Simulation summary

At the DFT-PBEsol level, Ba3O2Se [I4/mmm, #139] (in the unit cell of Ba3O2S) shows a mean distance to the nearest neighbour of 2.701 Å and a mean distance from the Se site to its 6 nearest neighbours of 3.017 Å.
According to DFT-PBEsol, MnRu3 [P4/mmm, #123] (in the unit cell of MnFe3) has a mean distance to the nearest neighbour of 2.370 Å and a mean distance from the Ru site to its 8 nearest neighbours of 2.438 Å.
At the DFT-r2SCAN level, Ti2Ru4PtAl3 [R3m, #160] (uniaxial strain ∥ [0001]: +3%, transverse dimensions constant) shows a mean distance to the nearest neighbour of 2.609 Å, a shortest distance from Ru to its first shell of neighbours of 2.592 Å and a longest distance from Ru to its first shell of neighbours of 3.077 Å.
At the DFT-PBEsol level, TiVMo2N4 [P-6m2, #187] (shear strain of +1.5% between the [11-20] and [0001] directions) shows a mean distance to the nearest neighbour of 2.099 Å, a shortest distance from Ti to its first shell of neighbours of 2.137 Å and a longest distance from Ti to its first shell of neighbours of 2.169 Å.